DFT results

At the r2SCAN on r2SCAN+rVV10 geometries level, a surface Ir atom (bonded to 9 Ir, and to B of the adsorbate; 0.1 Å above the adsorbate-free surface's top heavy atom) beside intact adsorbed BCl3 on adsorbate-free Ir(111) (coverage 0.98 per nm²) (remark: at best metastable, as a reacted form is lower) shows a ground-state partial charge on Ir from Bader analysis of -0.19 e and a final-state Bader charge of Ir, including the core-hole charge of -0.36 e. At the RPBE//r2SCAN+rVV10 level, the reaction H2O(g) → O(surface) + H2(g) on Ru(0001) + 23.8 O/nm² (adsorbed on the bare surface) (0.76 nm² cell) (remark: r2SCAN+rVV10 missed its lab check; a rebuilt layer, which a real surface needn't reach; r2SCAN+rVV10's magnetism here may be an artefact) shows an integral reaction energy at this coverage, averaged from zero coverage of 1.10 eV.